formula	space group	system	theory	remark	result
beta-Ga2O3	-	substitutional cerium impurity at the gallium site, octahedral Ga site, charge +1, no free-carrier scattering, 1e20 defects/cm³, averaged over directions	HSE06 (partly with r²SCAN force constants) + T-matrix and Boltzmann transport	the same calculation in r2SCAN missed its lab check on dopants that give free carriers; the defect's scattering is probably a little low	lattice thermal conductivity at room temperature with a boundary scattering length of 20 nm 4.78 W m-1 K-1; lattice thermal conductivity at room temperature with a boundary scattering length of 100 nm 6.91 W m-1 K-1; lattice thermal conductivity at room temperature with a boundary scattering length of 1000 nm 9.72 W m-1 K-1
4H-SiC	-	substitutional rhenium impurity at the silicon site, 4H polytype, hexagonal (h) Si site, charge +1, 2 unpaired electrons, no free-carrier scattering, 1e20 defects/cm³, averaged over directions	r²SCAN + T-matrix and Boltzmann transport	this method missed its lab check on dopants that give free carriers; the defect's scattering is probably a little low; leaves out scattering by the defect's spin or reorientation	lattice thermal conductivity at room temperature with a boundary scattering length of 20 nm 25.3 W m-1 K-1; lattice thermal conductivity at room temperature with a boundary scattering length of 100 nm 52.6 W m-1 K-1; lattice thermal conductivity at room temperature with a boundary scattering length of 1000 nm 79.7 W m-1 K-1
wurtzite ZnO	P63mc	Cr on Zn's site, charge +1, 3 unpaired electrons, no free-carrier scattering, averaged over directions	HSE06 (partly with r²SCAN force constants) + T-matrix and Boltzmann transport	the same calculation in r2SCAN missed its lab check on dopants that give free carriers; the defect's scattering is probably a little low; leaves out scattering by the defect's spin or reorientation	phononic thermal conductivity at room temperature with 1 × 10¹⁷ defects per cubic centimeter 54.1 W m-1 K-1; lattice thermal conductivity at room temperature for a defect concentration of 1 × 10¹⁸ cm⁻³ 53.8 W m-1 K-1; lattice thermal conductivity at room temperature for a defect concentration of 1 × 10¹⁹ cm⁻³ 51.1 W m-1 K-1; lattice contribution to the thermal conductivity at room temperature with 1 × 10²⁰ defects per cm³ 37.7 W m-1 K-1; κL at room temperature with 1 × 10²¹ defects/cm³ 15.8 W m-1 K-1